Simulation summary

At the r2SCAN meta-GGA level, a neutral Pt vacancy (site 1 of 4) in YZr2Pt9 [P4/mmm] (24-atom cell, from the pure elements) shows a defect formation enthalpy ΔHf of 1.95 eV.
According to r²SCAN+SOC, a neutral V_Al center (next to 4 Ag, 6 Al and 2 Cu) in Ag₃Cu₂Al₅ intermetallic [Cm] (30-atom cell, μi = μi(pure element)) (remark: doubtful: it includes the strain energy of another functional's geometry) has a defect formation enthalpy ΔHf of 0.25 eV.
At the r2SCAN meta-GGA level, a neutral Hf vacancy in HfTi4C2N3 [R3m] (40-atom cell, from the pure elements) shows a defect formation enthalpy ΔHf of 4.58 eV.
At the r2SCAN meta-GGA level, a neutral V_Ni center in ScNiGa₅ intermetallic [P4/mmm] (28-atom cell, μi = μi(pure element)) shows a defect formation enthalpy ΔHf of 1.61 eV.
According to r2SCAN meta-GGA, a neutral Co-on-As antisite (site 2 of 3) in La2Co3PtAs4 [P-4m2] (30-atom cell, from the pure elements) (remark: doubtful: it includes the strain energy of another functional's geometry) has a defect formation enthalpy ΔHf of 1.70 eV.
According to HSE06 hybrid DFT, a neutral V_Cu center in HfCu₂Al intermetallic [P6₃/mmc] (32-atom cell, μi = μi(pure element)) (remark: doubtful: it includes the strain energy of another functional's geometry) has a defect formation enthalpy ΔHf of 1.33 eV.
At the r2SCAN meta-GGA level, a neutral Cu_Nb center in NbRu₂Cu intermetallic [P4/mmm] (32-atom cell, μi = μi(pure element)) shows a defect formation enthalpy ΔHf of 2.39 eV.
According to WC, a neutral V_Cu center in TaRhCuGa intermetallic [F4̄3m] (32-atom cell, μi = μi(pure element)) (remark: doubtful: it includes the strain energy of another functional's geometry) has a defect formation enthalpy ΔHf of 0.11 eV.
According to WC, a neutral Ag_Cu center in L12-ordered AgCu₃ (32-atom simulation cell, Ag-rich chemical potentials) (remark: doubtful: it includes the strain energy of another functional's geometry) has a defect formation enthalpy ΔHf of 0.28 eV.
At the PET-OMAD-S (machine-learned potential) level, a neutral S_Hg center in ordered Mg₀.₇₅Hg₀.₂₅S [Cmmm] (32-atom cell, μi = μi(pure element)) shows a defect formation enthalpy ΔHf of 1.59 eV.
At the mBEEF level, a neutral V_Cd center (site 3 of 5) in cadmium mercury zinc sulfide (Cd₅Hg₂ZnS₈) [Cm] (48-atom cell, μi = μi(pure element)) (remark: doubtful: it includes the strain energy of another functional's geometry) shows a defect formation enthalpy ΔHf of 4.26 eV.
According to HSE06 hybrid DFT, a neutral V_Cu center (4-fold site) in strontium copper arsenide (Sr₂Cu₆As₅) [I4/mmm] (26-atom cell, μi = μi(pure element)) (remark: doubtful: it includes the strain energy of another functional's geometry) has a defect formation enthalpy ΔHf of 0.23 eV.